Simulation summary

## CaMg₂Zn₉ [No. 12], Hg at the Zn position (Hg_Zn) (site 2 of 3), 1 in 27
DFT (r2SCAN) results
lattice parameter along the a axis: 9.101 Å
unit-cell parameter b: 5.237 Å
unit cell dimension c: 8.934 Å
average bond length at the dopant site (6 nearest neighbors): 2.717 Å
lattice volume change on a per-atom basis: 1.516 %

## SrV₄O₁₀ [No. 2]
DFT (r2SCAN) results
lattice parameter along the a axis: 6.114 Å
unit-cell parameter b: 7.329 Å
unit cell dimension c: 8.968 Å

## Zr₂PdNi₃Al₂ [No. 156], Ge at the Al position (Ge_Al) (next to 3 Ni and 3 Pd), 1 in 8
DFT (r2SCAN) results
lattice parameter along the a axis: 4.120 Å
unit cell dimension c: 8.236 Å
average bond length at the dopant site (6 nearest neighbors): 2.494 Å
lattice volume change on a per-atom basis: -0.099 %

## La3Ag2Ga4 [C2/m]
DFT (r2SCAN) results
lattice parameter along the a axis: 11.26 Å
unit-cell parameter b: 4.638 Å
unit cell dimension c: 8.782 Å
density: 7.086 g/cm^3
average nearest-neighbor distance: 2.842 Å
β angle of the conventional unit cell: 111.3 degrees

## YNi4GaAl2 [R-3m]
DFT (r2SCAN) results
lattice parameter along the a axis: 4.023 Å
unit cell dimension c: 24.50 Å

## HfVGe [No. 69]
DFT (r2SCAN) results
lattice parameter along the a axis: 5.233 Å
unit-cell parameter b: 5.234 Å
unit cell dimension c: 14.36 Å
density: 10.20 g/cm^3
average nearest-neighbor distance: 2.643 Å
average distance d_avg from Ge to the 9 nearest atoms: 2.675 Å

## SiO₂ [No. 40], S at the O position (S_O) (site 1 of 3), 1 in 32
hybrid DFT (HSE06) results
lattice parameter along the a axis: 8.343 Å
unit-cell parameter b: 8.994 Å
unit cell dimension c: 5.029 Å
average bond length at the dopant site (2 nearest neighbors): 2.111 Å
lattice volume change on a per-atom basis: 1.270 %

## MoPd₉Ag₂ [No. 123]
DFT (r2SCAN) results
lattice parameter along the a axis: 3.932 Å
unit cell dimension c: 11.85 Å

## WMo₂VSe₈ [No. 156]
r2SCAN+rVV10 results
lattice parameter along the a axis: 3.310 Å
unit cell dimension c: 26.08 Å

## L12 Ni3Fe [Pm-3m], Rh substituting for Ni, 1 in 24
DFT-PBEsol results
lattice parameter along the a axis: 3.501 Å
average bond length at the dopant site (12 nearest neighbors): 2.510 Å
lattice volume change on a per-atom basis: 1.075 %

## GaAl6N3P4 [R3m]
DFT (r2SCAN) results
lattice parameter along the a axis: 3.544 Å
unit cell dimension c: 61.78 Å

## NaC₄N₃ [No. 2], P at the N position (P_N) (site 1 of 3), 1 in 18
hybrid DFT (HSE06) results
lattice parameter along the a axis: 3.831 Å
unit-cell parameter b: 7.767 Å
unit cell dimension c: 9.429 Å
mean dopant–nearest-neighbour distance: 1.543 Å
lattice volume change on a per-atom basis: 2.033 %

## TiO [No. 189], Ni at the Ti position (Ni_Ti) (6-fold site), 1 in 18
DFT (r2SCAN) results
lattice parameter along the a axis: 4.995 Å
unit cell dimension c: 2.862 Å
lattice volume change on a per-atom basis: 0.436 %

## MnAuSe₄ [No. 10], Br at the Se position (Br_Se) (next to 2 Au and 1 Mn), 6.25% Br
DFT-PBEsol results
lattice parameter along the a axis: 4.915 Å
unit-cell parameter b: 3.614 Å
unit cell dimension c: 7.052 Å
average bond length at the dopant site (3 nearest neighbors): 2.573 Å
lattice volume change on a per-atom basis: 0.530 %

## Sc₅Al₃ [No. 12], Zn at the Al position (Zn_Al) (next to 12 Sc), 1 in 12
DFT (r2SCAN) results
lattice parameter along the a axis: 6.126 Å
unit-cell parameter b: 6.126 Å
unit cell dimension c: 9.277 Å
average bond length at the dopant site (12 nearest neighbors): 3.142 Å
lattice volume change on a per-atom basis: -0.373 %

## Zr₄Ru₅Ga [No. 123]
DFT (r2SCAN) results
lattice parameter along the a axis: 3.236 Å
unit cell dimension c: 15.85 Å